gaseous GaCp3, name: tris(cyclopentadienyl)gallium
functional: ωB97X-D3(BJ)
Hirshfeld charge on the Ga atom: 0.49 e
Hirshfeld charge on each cyclopentadienyl ligand: -0.16 e